DFT results

When W (Im-3m) is measured, the shear modulus is 150 GPa (approximate), the Young's modulus is 410 GPa (bcc), the C11 is 501 GPa (bcc, single crystal, 298 K) and the C12 is 198 GPa (bcc). bcc W was studied in DFT-PBEsol, where its density of states within about 0.2 eV of the Fermi level equals 0.442 states/eV per atom, its mean Fermi velocity equals 8.375 10⁵ m/s, its shear modulus (Hill average) equals 156.4 GPa, its Young's modulus (Hill average) equals 406.4 GPa, its elastic constant C11 equals 566.5 GPa and its elastic constant C12 equals 221.9 GPa.